According to r2SCAN with spin-orbit coupling, Bi$_2$Sb$_2$C$_3$H$_6$Te$_5$Cl$_2$ (space group P1) has a CBM spin splitting (r2SCAN) of 40 meV, a r²SCAN linear spin-splitting constant α$_{CBM}$ of 1.34 eV Å, a Rashba-like share of the spin pattern at the bottom of the conduction band (r2SCAN meta-GGA) of 98 %, a single-axis share of the spin texture at the conduction band minimum in r²SCAN of 52 %, an overall uniaxial spin fraction at the conduction band minimum in r²SCAN of 52 % and a ΔE$_{valley}$ (VBM, r2SCAN) of 0.000 meV.